Calculated properties

[DFT-r2SCAN] Y10Si3Se7 (C2/m): second-order elastic constant C46 = 21.8 GPa